Calculated properties

| formula | symmetry | case | method | remark | result |
|---|---|---|---|---|---|
| Ag<sub>3</sub>Au<sub>5</sub> | Amm2, no. 38 | - | EAM (force field) | - | K<sub>0</sub> 143 GPa |
| PbMgSSe | P6<sub>3</sub>mc, no. 186 | at 1 gigapascals | HSE06 | - | calculated direct gap E<sub>g</sub>,dir 2.695 eV |
| hafnium(IV) telluride | P6<sub>3</sub>mc, no. 186 | +2% (0001) biaxial strain | MS0 | - | density of states within about 0.2 eV of the Fermi energy 0.190 states/eV per atom |
| Mg4PdAl | I422 | - | PET-OMat-S (machine-learned potential) | - | K<sub>0</sub> 57 GPa |
| CsRbH<sub>2</sub>Po<sub>2</sub> | Amm2, no. 38 | - | HISS | - | calculated E<sub>g</sub> 0.0 eV |
| Si<sub>5</sub>C<sub>3</sub> | Amm2, no. 38 | at 4 gigapascals | TM | - | density of states within about 0.2 eV of the Fermi energy 0.278 states/eV per atom |
| Ca<sub>4</sub>CoCuAg<sub>2</sub>N<sub>2</sub> | I4/mmm, no. 139 | - | r2SCAN | without LO-TO splitting | highest-frequency Γ mode without LO–TO splitting 738 cm-1 |
| Ti<sub>2</sub>Ta | Cmcm, no. 63 | - | PBEsol | - | lowest zone-centre optic mode frequency (negative when imaginary) 37.75 cm-1 |
| MgPd<sub>5</sub>As | P4/mmm, no. 123 | - | PBEsol | without LO-TO splitting | highest-frequency Γ mode without LO–TO splitting 257 cm-1 |
| NaSr2AcTe2Se2 | P2/m | +3% uniaxial strain along [010] | PBEsol | without LO-TO splitting | highest-frequency Γ mode without LO–TO splitting 169 cm-1 |
| ScSb<sub>3</sub>Se<sub>6</sub> | R3m, no. 160 | - | rVV10 | without LO-TO splitting | highest-frequency Γ mode without LO–TO splitting 244 cm-1 |
| La<sub>2</sub>GaGe | Fm-3m, no. 225 | - | mBEEF | - | ΔE<sub>f</sub> -0.6 eV/atom |
| Lu<sub>3</sub>ScB<sub>8</sub> | P6/mmm, no. 191 | biaxially strained by +2% in the (11-20) plane, cell otherwise fixed | vdW-DF-cx | - | density of states within about 0.4 eV of the Fermi energy 0.301 states/eV per atom |
| anti-ThCr2Si2-type Gd<sub>2</sub>BiO<sub>2</sub> | - | -0.5% [001] uniaxial strain | PBEsol | - | lowest zone-centre optic mode frequency (negative when imaginary) 58.45 cm-1 |
| LiCaRuGa3 | R3m | - | PET-OMat-S (machine-learned potential) | - | highest Γ-point phonon frequency of the simulation cell 338.0 cm-1; ΔE<sub>mix</sub> vs. R-3m Ca<sub>2</sub>RuGa<sub>3</sub> and R-3m Li<sub>2</sub>RuGa<sub>3</sub> -10.96 meV atom⁻¹ |
| Ir<sub>2</sub>B<sub>3</sub> | P6<sub>3</sub>/mmc, no. 194 | - | r2SCAN | - | elastic stiffness constant C<sub>33</sub> 817.7 GPa; elastic stiffness constant C<sub>44</sub> 123.9 GPa; Poisson's ratio (Voigt–Reuss–Hill average) 0.326; isotropic aggregate V<sub>P</sub> 5.837 km/s; transverse wave speed c<sub>T</sub> in a polycrystalline solid 2.969 km/s; Debye temperature from elastic wave velocities 456.5 K |
| MgLu2C2 | P-3m1 | - | PET-OMat-S (machine-learned potential) | - | lowest zone-centre optic mode frequency (negative when imaginary) 135.0 cm-1 |
| Al3Cu3NbTa | P4mm | -3% biaxial strain in the (001) plane | r2SCAN | - | density of states within about 0.2 eV of the Fermi energy 0.466 states/eV per atom; ΔE vs. the undeformed cell 19.71 meV atom⁻¹; average in-plane stress (σ<sub>xx</sub> + σ<sub>yy</sub>)/2 (tensile > 0) -7.741 GPa |
| NaAlSe<sub>2</sub> | I-42d, no. 122 | - | PET-OMAD-S (machine-learned potential) | - | elastic stiffness constant C<sub>44</sub> 17.29 GPa; Poisson's ratio (Voigt–Reuss–Hill average) 0.331; isotropic aggregate V<sub>P</sub> 3.620 km/s; transverse wave speed c<sub>T</sub> in a polycrystalline solid 1.821 km/s; Debye temperature from elastic wave velocities 205.7 K |
| HfZrTiTe5S | P1 | - | HSEsol+SOC | - | density of states within about 0.4 eV of the Fermi energy 0.247 states/eV per atom |
| Ca2In4S5O3 | Cm | - | SOGGA | doubtful: it includes the strain energy of another functional's geometry | ΔE<sub>f</sub> -1.3 eV/atom |
| dicobalt carbide | Pnnm, no. 58 | -2.4% [100] uniaxial strain | r2SCAN | - | lowest zone-centre optic mode frequency (negative when imaginary) 142.5 cm-1 |
| WCoAl<sub>5</sub> | P4/mmm, no. 123 | - | PET-OMat-S (machine-learned potential) | - | volume per atom 15 A^3/atom |
| hcp aluminium | P6<sub>3</sub>/mmc, no. 194 | shear strain of +3.6% between the [1-100] and [0001] directions | r2SCAN | doubtful | ΔE vs. the undeformed cell 2.636 meV atom⁻¹ |